Simulation summary

According to mBEEF, LiScNiGe [F-43m] has an electron effective mass of 0.72 m_0.
According to DFT (r2SCAN), La3LuSe4F4 [Imm2] (remark: doubtful) has an electron effective mass of 3.29 m_0.
At the DFT (r2SCAN) level, Li2RbAs [R-3m] shows an electron effective mass of 0.23 m_0.
At the optB88-vdW level, CdInGaSe2Te2 [C2] shows an electron effective mass of 0.11 m_0.